Calculated properties

According to ωB97M-V//r²SCAN+rVV10, the reaction O-[C3H9Si]* + AlCl3 → O-AlCl2* + [C3H9Si]Cl at a full inhibitor layer of (dimethylamino)trimethylsilane (bound by SiMe3(NMe2) + H* → SiC3H9* + C2H7N; 2.8 per nm²), less one molecule per cell, on amorphous SiO₂ surface bearing 4.1 OH groups per nm² (lateral cell area: 1.45 nm²) (remark: not checked against measurements; one patch of a glass that a learned potential made; the slab has a lower form) has an ETS relative to the separated reactants of -0.07 eV, a ΔE‡ (from the adsorbed state) of 1.43 eV, a ΔEr for forming the adsorbed products from the non-interacting reactants of -0.71 eV and a ΔE_rxn (separated reactants → separated products) of -0.55 eV.